Computed values

r2SCAN predicts that In2GaSb2As (space group Cm) has a theoretical energy gap between occupied and unoccupied states of 0.034 eV.

HSEsol gives a sheet of CNH6F (space group No. 160) (N = 3 layers) (remark: doubtful) an ionization energy of 9.21 eV.

r2SCAN+rVV10 predicts that the (001) surface plane of marcasite-type nickel diantimonide (film thickness 5.8 Å) has a theoretical E_g of 0.00 eV.

RPBE predicts that HfZrMo2W2 intermetallic (space group No. 44) (remark: doubtful: it includes the strain energy of another functional's geometry) has an energy of mixing ΔE_mix (reference states: HfZrW4 and HfZrMo4, both in space group F-43m) of 3.359 meV/atom.

PBE gives La2YLuO6 (lanthanum yttrium lutetium oxide) (space group No. 8) a ρ_calc of 7.135 g/cm^3, an average nearest-neighbor distance ⟨d_NN⟩ of 2.267 Å, a lattice parameter along the a axis of 13.59 Å, a unit-cell parameter b of 3.764 Å, a cell parameter along the c axis of 6.606 Å and a lattice parameter β (conventional cell) of 118.6 degrees.

vdW-DF predicts that a neutral Si vacancy (site 2 of 2) in PdNiSi2 (space group Pmn21) (32-atom cell, from the pure elements) (remark: doubtful: it includes the strain energy of another functional's geometry) has a defect formation energy of -0.20 eV.

PET-OMAD-S (machine-learned potential) gives the (010) surface plane of InGa2P3 (indium gallium phosphide) (space group No. 44) (film thickness 11.8 Å) a surface energy per unit area of 0.83 J m⁻².

LDA gives the (110) surface plane of zinc-blende SiGe (space group No. 216) (H-terminated 17.8 Å slab) a CBM depth below vacuum of 3.80 eV.

PBE gives a (110) film of InSb (about 9 Å thick, with N for the outermost Sb) an average nearest-neighbor distance ⟨d_NN⟩ of 2.405 Å, a thickness between the outermost atoms of 5.441 Å and a nearest-neighbour distance from a substitution site to the rest of the slab of 2.142 Å.

PBEsol predicts that hafnium substituting for titanium (Hf_Ti) in TiTaC2 (titanium tantalum carbide) (space group No. 59) (1-in-8 replacement) has a substitution energy of 0.14 eV.

PBE gives InCl (space group P21/m) an average electronic part of the relative permittivity of 5.637 and a mean long-wavelength refractive index of 2.374.

PBEsol predicts that a sheet of Bi2Se3 (bismuth selenide) has an ionization energy of 5.96 eV.

PBE gives the (100) surface plane of MnVO4 (manganese vanadium oxide) (space group No. 65) (film thickness 9.5 Å) a surface energy per unit area of 0.62 J m⁻².

PET-OMAD-S (machine-learned potential) predicts that zinc substituting for aluminum (Zn_Al) (site 1 of 2) in GaAl2BSb4 (space group No. 156) (1-in-8 replacement) has a substitution energy of 0.30 eV.

PBE+D3(BJ) gives a sheet of CdZnP2S6 (space group No. 5) (1 ML) an ionization energy of 6.14 eV.

PET-MAD-S 1.6 (machine-learned potential) gives the (001) surface plane of GeTi2O6 (space group No. 5) (film thickness 17.8 Å) a surface energy per unit area of 1.76 J m⁻².

PBEsol+D3 predicts that a sheet of Ga2TeSe (space group No. 160) (1 ML) (remark: doubtful) has a CBM depth below vacuum of 4.05 eV.

PBEsol predicts that W2MoSi6 (tungsten molybdenum silicide) (space group No. 69) has a lattice parameter along the a axis of 4.523 Å, a unit-cell parameter b of 7.815 Å, a cell parameter along the c axis of 13.57 Å, a ρ_calc of 8.757 g/cm^3, an average nearest-neighbor distance ⟨d_NN⟩ of 2.589 Å and a smallest interatomic separation of 2.582 Å.

LDA gives the (110) surface plane of WCoCuAl intermetallic (space group No. 99) (film thickness 5.9 Å) (remark: doubtful: it includes the strain energy of another functional's geometry) a surface energy per unit area of 2.87 J m⁻².

LDA predicts that the (110) surface plane of MnFePdNi intermetallic (space group No. 25) (film thickness 8.5 Å) (remark: doubtful: it includes the strain energy of another functional's geometry) has a surface energy per unit area of 2.38 J m⁻².

PBE gives a neutral vacant arsenic site (Va_As) (next to 1 Al and 3 B) in AlBAs2 (space group No. 160) (28-atom supercell, referenced to the pure elements) (remark: doubtful: it includes the strain energy of another functional's geometry) a defect formation energy of 3.51 eV.

r2SCAN+rVV10 predicts that a (111) film of Fe3Ga (about 8 Å thick, with Mn for the outermost Fe) has a work function Φ of 4.48 eV.

PBEsol gives Ti2HfCN2 (space group No. 139) (remark: doubtful: it includes the strain energy of another functional's geometry) a ΔH_f of -1.73 eV/atom.

MACE-MPA-0 (machine-learned potential) gives the (001) surface plane of ZrTi2N3 (zirconium titanium nitride) (space group No. 71) (film thickness 4.6 Å) a surface energy per unit area of 2.83 J m⁻².